Calculated properties

r²SCAN predicts that Mn2IrGe (P4/mmm, no. 123) has a magnetization M of 0.00 Bohr magnetons per atom.